Computed values

| Crystal | System | Method | Remark | Result |
|---|---|---|---|---|
| adsorbed CH$_4$ on Rh(111) with preadsorbed CH at 4.0 per nm² | 1.01 nm² cell | rev-vdW-DF2 | - | total net Bader charge summed over the adsorbate atoms -0.02 e; change in work function due to adsorption -0.03 eV; upper end of the adsorbate's harmonic vibrational spectrum 3049 cm^-1 |
| BCl$_3$ adsorbed on an amorphous Si$_2$N$_2$O surface terminated with 1.7 NH$_2$, 3.4 OH and 3.4 NH groups per nm² | coverage 0.85 per nm², intact | r2SCAN+rVV10 | one small patch, and a learned potential made the glass; the surface is metastable, as it has a lower form; a bond of the surface opens | q$_{ads}$ (Bader, net) -0.01 e; adsorption-induced change in vacuum level, ΔE$_{vac}$ 1.19 eV |
| adsorbate cyclo[CH(SiI$_2$)CHCHCHCH] on a Ti$_5$Si$_3$(0001) slab with Si and Ti both in the terminating layer | - | rev-vdW-DF2 | the surface itself rearranges; the program warned about an electronic state | total net Bader charge summed over the adsorbate atoms -1.09 e; adsorption-induced work function change at a coverage of one adsorbate per 1.44 nm² -0.38 eV; upper end of the adsorbate's harmonic vibrational spectrum 3155 cm^-1 |
| CH$_3$C(C)CHC(CH$_2$)CH$_3$ on Ru(0001) | - | rev-vdW-DF2 | - | total net Bader charge summed over the adsorbate atoms -0.80 e; adsorption-induced work function change at a coverage of one adsorbate per 1.02 nm² -0.95 eV; upper end of the adsorbate's harmonic vibrational spectrum 3019 cm^-1 |
| CoCl adsorbed on Si-terminated CoSi$_2$(111) precovered with 2.7 Co per nm² | 1.12 nm² cell | rev-vdW-DF2 | the program warned about an electronic state | total net Bader charge summed over the adsorbate atoms -0.57 e; change in work function due to adsorption 0.18 eV; upper end of the adsorbate's harmonic vibrational spectrum 227 cm^-1 |
| Al(acac)(CH3) adsorbed on Al-terminated θ-CuAl2(001) precovered with 10.9 O per nm² | 1.46 nm² cell, acac: acetylacetonate | rev-vdW-DF2 | the surface itself rearranges; the layer rearranges into a lower form than its reference; the layer has a lower arrangement that the search missed; may include a further rebuilding of the surface | total net Bader charge summed over the adsorbate atoms 0.85 e; change in work function due to adsorption -0.80 eV; upper end of the adsorbate's harmonic vibrational spectrum 3120 cm^-1 |
| CN adsorbed on Ir(111) precovered with 7.8 CH per nm² | 1.03 nm² cell | rev-vdW-DF2 | - | total net Bader charge summed over the adsorbate atoms -0.50 e; change in work function due to adsorption 0.97 eV; upper end of the adsorbate's harmonic vibrational spectrum 2094 cm^-1 |
| Si(OEt)4 adsorbed on amorphous SiO2 with 4.1 Si-CH3 per nm² | coverage 0.69 per nm², intact | r2SCAN+rVV10 | one small patch, and a learned potential made the glass | q$_{ads}$ (Bader, net) 0.00 e; adsorption-induced change in vacuum level, ΔE$_{vac}$ -0.01 eV |